Calculated properties

1. Sc6Bi2SbTe3 (C2/m), -3% biaxial strain in the (001) plane: HSE12s+SOC density of states within about 0.4 eV of the Fermi level 0.442 states/eV per atom
2. Zr3NbTi2Ge4 (Amm2), (100) biaxial strain, ε = +0.8%: r²SCAN reflectance at 589 nm 49.47 %, refractive index at 589 nm 3.439, extinction coefficient at 589 nm 2.741, refractive index at 193 nm 2.127, extinction coefficient at 193 nm 2.600
3. CrNi3S4 (P-43m): GGA-PBEsol lowest optical phonon at the zone centre (negative if imaginary) 101.2 cm⁻¹
4. XeF2 (I4/mmm), +1.5% uniaxial strain along [001], other dimensions held: r²SCAN+rVV10 electron effective mass 1.71 m_e
5. hafnium disulfide (HfS2), atomically thin sheet: CHGNet 0.3.0 (machine-learned potential) (remark: without LO-TO splitting) highest zone-center phonon 292 cm-1
6. MgCdZn4Se6 (Cm): MACE-MPA-0 (machine-learned potential) volume 25.3 Å³/atom
7. C22H15I2O6P (P1): r²SCAN+D3(BJ) formation energy -0.30 eV/atom
8. In2AlP2Sb (P-3m1): SCAN (remark: doubtful: it includes the strain energy of another functional's geometry) formation energy -0.12 eV/atom